DFT results

Within r2SCAN+rVV10, the etch step CF4(g) → CF3 (on 1 Ru) + F (on 1 Ru), where the CF3 is held only through its F, with no bond from its C to the surface (CF4 breaking its C-F bond) on bare RuO2(110) (1.18 nm² cell) (remark: not checked against measurements; a far lower form of the product probably exists; r2SCAN+rVV10's magnetism here may be an artefact) is found to have a barrier height for the reverse reaction of 0.09 eV.
Within RPBE//r2SCAN+rVV10, the reaction Hf* + 4 F* + 4 CF3COOH(g) → Hf vacancy + Hf(CF3COO)4(g) + 4 HF(g) at a top Hf atom (originally bonded to 6 F; already out on the surface, 6.3 Å from its lattice site) on m-HfO$_{2}$($\bar{1}$11) fluorinated to 18.3 F per nm² (in a rebuilt form of the surface, 1.31 nm² cell) (remark: r2SCAN+rVV10 missed its lab check on which materials etch; the surface has many rebuilt forms, and lower ones may exist; the surface is metastable, as it has a lower form) is found to have a net reaction energy per atom removed of 2.64 eV.